DFT results

HSE12s+SOC predicts that Sc3PdGa3Ge2 [P-62m] has a near-Fermi-level density of states (DOS, window half-width ≈ 0.2 eV) of 0.343 states/eV per atom.

PBEsol gives CaMg$_{3}$Bi$_{2}$N$_{6}$ [P1] an incompressibility of 100 GPa.

HSE06 predicts that Ba2SrAs2 [P-3m1] has a calculated E$_{g}$ of 0.98 eV.

PET-OMat-S (machine-learned potential) gives rock-salt scandium monosulphide (+3.6% strain applied along the [110] axis) a lowest zone-centre optic mode frequency (negative when imaginary) of 291.6 cm^-1.

rMS-RPBEl predicts that CsAu3Te2 [P-3m1] has a calculated E$_{g}$ of 2.88 eV.

HSE06 gives SrAgGe$_{3}$ [I4mm] a calculated E$_{g}$ of 0.00 eV.

PBEsol gives Al$_{4}$GaNPAs$_{3}$ [Cm] a heat of formation of -0.45 eV/atom.

HSE12 gives TiIrRhPb [I$\bar{4}$m2] a calculated E$_{g}$ of 0.00 eV.